DFT results

We ran optB86b-vdW on r2SCAN geometries on Ru on W's site in WC (space group P-6m2) (rich limits set by the pure elements or spontaneous vacancies, ignoring other compounds) (remark: not checked against measurements) and found that its E_sol(Ru), W-rich, μ_Ru = E_bulk(Ru) is 1.22 eV and its E_sol(Ru), C-rich, μ_Ru = E_bulk(Ru) is 0.73 eV.
We ran transition-state theory on optB88-vdW//r2SCAN+rVV10 on tetrakis(dimethylamido)hafnium adsorbed on a full inhibitor layer of butyl(dimethylamino)dimethylsilane (bound by SiMe2(nBu)(NMe2) → SiC8H20N* + ½ H2; 1.3 per nm²), less one molecule per cell, on bare Cu(111) (1.48 nm² cell) (remark: not checked against measurements; with estimated vibrations) and found that its molecular desorption activation energy from the local Arrhenius slope at 250 °C is 1.28 eV, its decadic logarithm of the molecular desorption rate constant in s⁻¹ at 150 °C is 7.0, its decadic logarithm of the molecular desorption rate constant in s⁻¹ at 250 °C is 10.0 and its decadic logarithm of the molecular desorption rate constant in s⁻¹ at 350 °C is 11.9.
When one K atom on free-standing graphene with a divacancy whose 4 rim atoms are replaced by O is calculated with r2SCAN+rVV10 (remark: this method missed its lab check), the Eb at the lowest-energy site, relative to the free atom (positive = bound) is 2.01 eV, the ETS (through-sheet penetration, free atom = 0) is 1.49 eV, the adsorption energy at the most stable site relative to bulk K, negative if more stable than the bulk is -1.09 eV, the E_f of the penetration transition state (μ_K = bulk K) is 2.41 eV, the energy at the most stable site relative to an adatom on the pristine sheet is -0.55 eV and the transition-state energy for passing through the sheet, relative to an adatom on the pristine sheet is 2.95 eV.
When an O atom (bonded to 2 In and 1 Ga; 3.28 Å from the defect) at an O vacancy holding one H (charge -1; as H on metal; the missing O was bonded to 1 In and 2 Ga; nearest metals Ga at 1.6 Å, In at 2.3 Å, Ga at 2.6 Å, Zn at 3.5 Å and Ga at 3.5 Å) in amorphous InGaZnO4 of low density (5.53 g/cm³) is calculated with LAK on r2SCAN geometries (remark: such values missed their lab check; a learned potential made the glass; metals trap two of the electrons, and in HSE06 such forms are almost never as stable as charge +1; includes a lasting rearrangement of the glass), the ¹⁷O QCC (C_Q) is 4.55 MHz.
When a Cl atom (bonded to Hf, and to In of the surface; one of 2 alike) of intact adsorbed HfCl4 on bare, unpassivated (110) InP (0.68 nm⁻² coverage) is calculated with r2SCAN on r2SCAN+rVV10 geometries, the atoms-in-molecules (AIM) charge on Cl in the ground state is -0.67 e, the Bader charge on Cl in the core-hole state, including the charge of the hole is 0.01 e and the number of electrons gained by the adsorbate on core-hole formation from Bader analysis, which overestimates the charge transfer is 0.25.
We ran optB88-vdW//rev-vdW-DF2 on the reaction SiCl2N(CH3)2* → N(CH3)2* + SiCl2* on Si-terminated IrSi(011) (axes b < a < c) (remark: the same calculation in rev-vdW-DF2 missed its lab check) and found that its activation barrier relative to the adsorbed reactant is 0.50 eV.
We ran r2SCAN+rVV10 on a (10-10)-cut slab of B4 (wurtzite, P63mc) AlN with 6 cationic layers and vacuum on both sides (lateral cell dimensions optimized, as-cut areas used, no adsorbates) (remark: not checked against measurements) and found that its ECN of cation layer 1 from each surface, averaged over the two sides is 3.4, its ECN of cation layer 2 from each surface, averaged over the two sides is 4.0 and its ECN of cation layer 3 from each surface, averaged over the two sides is 4.0.
We ran B2GP-PLYP-D3(BJ)//ωB97X-D3(BJ) on the gas-phase electron-impact dissociative ionization e + MnH(CO)3 → MnH(CO)2⁺ + CO + 2e (remark: not checked against measurements; a ground state's spin is unsure; spin-contaminated) and found that its thermochemical threshold at 0 K is 7.69 eV.
When the surface reaction CH2CHCH2_ads → CH2CHCH_ads + H_ads on single-crystal Mo(110) is calculated with optB88-vdW//rev-vdW-DF2 (remark: not checked against measurements), the ΔrE for separately adsorbed species is -0.37 eV.
When a substitutional Cr dopant in W (space group Im-3m) is calculated with DFT (r2SCAN), the Ω_rel (supercell size: 216 sites) is -3.9 Å3, the shortest defect–W distance is 2.72 Å and the QTAIM charge of the Cr defect atom is 0.40 e.
When the product complex for the gas-phase ligand-exchange reaction MoCl5 + Al(CH3)3 → Mo(CH3)Cl4 + Al(CH3)2Cl (S = 1/2) is calculated with r2SCAN-D4//ωB97X-D3(BJ) (remark: not checked against measurements), the enthalpy relative to the separated reactants at 298 K is -151.7 kJ/mol.
When Sc2Ru12P7 (space group P-6) (r2SCAN-optimized geometry) is calculated with DFT (r2SCAN), the areal ballistic conductance for transport normal to the (0001) plane is 0.418 ×10¹⁵ S/m², the areal ballistic conductance for transport normal to the (10-10) plane is 0.183 ×10¹⁵ S/m², the areal ballistic conductance for transport normal to the (11-20) plane is 0.185 ×10¹⁵ S/m² and the areal ballistic conductance for transport normal to the (10-11) plane is 0.387 ×10¹⁵ S/m².
When a free-standing (01-11) film of 6 cation layers cut from hexagonal (P-3m1) La2O3 (planes indexed in a 3.9 × 3.9 × 6.1 Å lattice, (2×1) surface mesh, loading of 3 HCl/55 Å² on each face) is calculated with r2SCAN+rVV10 (remark: not checked against measurements; sensitive to the arrangement of H), the (d_1,2 − d_bulk)/d_bulk for cation planes numbered from the face with higher E_vac is 1.6 %, the (d_2,3 − d_bulk)/d_bulk for cation planes numbered from the face with higher E_vac is 1.7 %, the (d_3,4 − d_bulk)/d_bulk for cation planes numbered from the face with higher E_vac is -0.5 %, the (d_4,5 − d_bulk)/d_bulk for cation planes numbered from the face with higher E_vac is 1.7 % and the (d_5,6 − d_bulk)/d_bulk for cation planes numbered from the face with higher E_vac is 1.8 %.
We ran HSE06 (relaxed in HSE06) on interstitial H in amorphous In-Ga-Zn oxide (In:Ga:Zn = 1:1:2) (162-atom sample no. 4, Fermi level at the conduction band minimum, against ½H2) (remark: a learned potential made the glass; not checked against measurements; includes a lasting rearrangement of the glass) and found that its most-stable-site formation energy (charge -1, OH plus two adjacent trapped electrons) is -0.43 eV.
We ran DFT (r2SCAN) on Hf on Zr's site next to interstitial H in monoclinic ZrO2 (space group P21/c) (charge +1, C1 symmetry, local vibrational mode: the 2nd highest of 2, a bend or wag of H across its bond to O) and found that its Δω_harm (¹⁶O → ¹⁸O at an O site 0.98 Å from the defect H) is -3.2 cm-1.
When the reaction AlMe3 → AlMe2* + Me* (AlMe3 = trimethylaluminium) on amorphous HfO2 surface bearing 6.7 OH groups per nm² (in-plane cell area 1.19 nm², pressure of the gas 10 Pa) is calculated with transition-state theory on ωB97M-V//r2SCAN+rVV10 (remark: r2SCAN+rVV10 missed its lab check on sticking probabilities; one patch of a glass that a learned potential made; the product can fall back, so it assumes a further step that takes 1 s; with estimated vibrations), the log10 of the net rate per site in s⁻¹ at 150 °C, ignoring competing reactions is 0.3, the log10 of the net rate per site in s⁻¹ at 250 °C, ignoring competing reactions is 0.1, the log10 of the net rate per site in s⁻¹ at 350 °C, ignoring competing reactions is -1.5 and the log10 of the net rate per site in s⁻¹ at 450 °C, ignoring competing reactions is -3.4.
When PH3 adsorbed on the α-cristobalite SiO2 (101) surface (4.9 single silanols nm⁻²) (coverage 0.61 × 10¹⁴ cm⁻², molecular state) is calculated with r2SCAN+rVV10, the Bader charge on the adsorbate (net, positive for electron loss) is 0.05 e and the E_vac(after adsorption) − E_vac(before adsorption) is -0.22 eV.
When Cr on Zr's site in free-standing monolayer 1T-ZrS2 is calculated with rev-vdW-DF2 (remark: depends on the cell's size; a lower bound, as the guest's own compounds aren't counted; not checked against measurements), the energy of formation when neutral, zirconium-rich, taking chromium from its bcc crystal is 3.91 eV and the energy of formation when neutral, sulfur-rich, taking chromium from its bcc crystal is -0.79 eV.
When the complex formed by a Si-on-Al substitution and an Al-site vacancy in θ-Al2O3 (lowest-energy state along the hop path) is calculated with hybrid DFT (HSE06) (remark: a rival form or path lies close; not checked against measurements), the minimum principal component of the elastic dipole tensor, charge state -2, Fermi level at the valence band maximum (positive for expansion) is -19.2 eV, the middle of the three eigenvalues of the elastic dipole P, charge state q = -2, Fermi level pinned at the VBM, P > 0 for expansion is 0.8 eV and the largest eigenvalue of the defect force-dipole tensor at charge -2, with the Fermi level at the valence band edge (positive when the defect expands the lattice) is 6.6 eV.
When gaseous RuS2 (name: ruthenium disulfide) is calculated with ωB97M-V//ωB97X-D3(BJ) (remark: the singlet is spin-contaminated, so the true gap is probably about twice this; a ground state's spin is unsure), the S–T gap E_singlet − E_triplet (without ZPVE) is 0.14 eV.
We ran scalar-relativistic Hartree-Fock on an isolated neutral Rb–Pd atom pair (pair energy minus the sum of the isolated-atom energies, lowest state found) (remark: not checked against measurements) and found that its interatomic potential at 1.3 Å is 50.12 eV, its interatomic potential at 1.4 Å is 32.52 eV, its interatomic potential at 1.5 Å is 21.12 eV, its interatomic potential at 1.6 Å is 13.69 eV, its interatomic potential at 1.8 Å is 5.798 eV and its interatomic potential at 2 Å is 2.542 eV.
We ran r2SCAN+rVV10 on fluorinated rutile SnO2(110), with 4.7 terminal F and 4.7 bridging F per nm², after replacing 2.3 O per nm² by 2 F each (1.29 nm² cell) (remark: a rebuilt layer, which a real surface needn't reach; sensitive to the slab's thickness) and found that its back-bond scission count per cell is 2.
We ran harmonic transition-state theory on r2SCAN+rVV10//rev-vdW-DF2 on the reaction Ir(acac)3* → Ir(acac)2* + acac* on Ir(111) precovered with 1.2 acac per nm² (1.61 nm² cell, acac: acetylacetonate) (remark: the same calculation in rev-vdW-DF2 missed its lab check on clean surfaces' barriers; the barrier may be far too high, as the path may not begin at the reactant's lowest pose; any barrier to entering the layer is left out; DFT didn't follow the whole path; may be too fast, as any rise to the separated fragments isn't counted) and found that its log10(sr) at 300 °C, with sr the reactive sticking coefficient without blocking by the layer is 0.0.
When the reaction Ru(cymene)(chd)* → Ru(chd)* + cymene* on Ru(0001) (chd: 1,3-cyclohexadiene, cymene: p-cymene) is calculated with RPBE//rev-vdW-DF2 (remark: the path may rise further; only an estimate, as no saddle converged), the energy of the activated complex relative to the reactant in the gas phase is 2.11 eV.
When the reaction [C2H3O2]* + MoCl5 → Cl* + [C2H3O2]MoCl4* at a full inhibitor layer of acetic acid (bound by AcOH → C2H3O2* + ½ H2; 7.2 per nm²), less one molecule per cell, on clean platinum (111) surface (simulation cell cross-section 1.67 nm²) is calculated with optB88-vdW//r2SCAN+rVV10 (remark: not checked against measurements), the ΔETS (vs. separated reactants) is -0.61 eV.
When hydrogen outdiffusion at silicon-terminated tetragonal MoSi2(112) (θ_H = 9.7 nm⁻² (8 atoms/cell), least-bound atom, IS: lowest minimum at depth 2.15–4.3 Å, FS: lowest subsurface minimum at depth ≤ 2.15 Å, rest of the adlayer still adsorbed) is calculated with RPBE on rescaled rev-vdW-DF2 geometries (remark: not checked against measurements; a lower minimum on the inner side makes the barrier from there higher), the overall activation energy (no ZPE) is 0.21 eV.
We ran DFT (r2SCAN) on interstitial Cr in ZnO (lowest-energy state along the hop path) (remark: the supercell may bias an open shell's anisotropy; not checked against measurements) and found that its minimum principal component of the elastic dipole tensor, charge state +3, Fermi level at the valence band maximum (positive for expansion) is 11.7 eV, its middle of the three eigenvalues of the elastic dipole P, charge state q = +3, Fermi level pinned at the VBM, P > 0 for expansion is 18.7 eV and its largest eigenvalue of the defect force-dipole tensor at charge +3, with the Fermi level at the valence band edge (positive when the defect expands the lattice) is 18.7 eV.
We ran optB88-vdW//rev-vdW-DF2 on the reaction NH3* + O* → NH2* + OH* on Al-terminated RuAl(100) (remark: not checked against measurements) and found that its ΔrE for separately adsorbed species is -0.43 eV.
We ran CCSD(T)//PBE0-D3(BJ) on the gas-phase reaction Al(CH3CH(CH2)CH3)3 → Al(CH3CH(CH2)CH3)2(CH3) + CH3CHCH2 (remark: the same calculation in ωB97M-V missed its lab check on main-group barriers) and found that its activation enthalpy of an individual reaction step at 298 K is 155.0 kJ/mol.
When the aqueous cleavage of the Si-O bond of SiF2-O in the ring SiF2O(SiH2O) (a cluster model of strained SiO2) by water (associative mechanism, in pure water, 3 extra water molecules treated explicitly) is calculated with DLPNO-CCSD(T)/CBS//B3LYP-D4 plus ωB97M-V/SMD solvation (remark: this method missed its lab check; in ωB97M-V/SMD it lies below a neighboring minimum, so is no barrier from that side), the relative Gibbs energy of TS2 (hydrogen transfer, 25 °C, separated reactants as zero) is -27.3 kJ/mol and the Gibbs free energy of TS3 (Si-O bond cleavage and H transfer) relative to the separated reactants at 25 °C is -37.0 kJ/mol.
We ran transition-state theory on rev-vdW-DF2//r2SCAN+rVV10 on the reaction H2 → H* + H* on TiN(111), with a full layer of O in the places of the next N, and H on one O in three (0.93 nm² cell, gas at 10 Pa) (remark: r2SCAN+rVV10 missed its lab check on barriers; with estimated vibrations) and found that its log k (base 10, k in s⁻¹) for the surface reaction from the adsorbed state at 250 °C is -14.6.
We ran transition-state theory on r2SCAN+rVV10 (no better than guessing on published processes) on the initial uptake of tricarbonyl(trimethylenemethane)ruthenium after the inhibitor 3-hexyne (100 Pa; a layer with a one-molecule gap in each cell wherever it stays) on bare Mo(110) versus amorphous SiO2 with 4.1 OH per nm² (precursor at 10 Pa) (remark: this method missed its lab check on sticking probabilities; first steps on ideal surfaces, not a film's selectivity; one patch of a glass that a learned potential made; the limits are for a further step that takes 1 s or no time; the reference surface relaxed to a lower form; the slab has a lower form; this approach missed its lab check on selectivity; uptake on Mo(110) is rough) and found that its log10 uptake-rate ratio, Mo(110) over SiO2, at 250 °C (lower bound) is 4.8, its log10 uptake-rate ratio, Mo(110) over SiO2, at 350 °C (lower bound) is 3.8, its upper limit of log10 of the uptake rate on Mo(110) over that on SiO2 at 250 °C is 8.8 and its upper limit of log10 of the uptake rate on Mo(110) over that on SiO2 at 350 °C is 10.3.